DFT results

When a surface W atom (bonded to 10 W, and to Cl of the adsorbate; 0.1 Å above the adsorbate-free surface's top heavy atom) beside intact adsorbed SiMe3Cl on bare W(110) slab (adsorbed at an areal density of 0.88/nm²) is calculated with r2SCAN ΔSCF on r2SCAN+rVV10 geometries (remark: its lab check passed, but had no case like this; at best metastable, as a reacted form is lower), the core-level W 4f7/2 binding energy (from the Fermi level, calibrated to one measured line) is 31.28 eV, the core-level W 4f7/2 binding-energy shift (relative to the substrate's own line) is -0.11 eV, the initial-state part of the W 4f7/2 shift (relative to the substrate's own line) is 0.09 eV and the final-state (screening) part of the W 4f7/2 shift (relative to the substrate's own line) is -0.20 eV.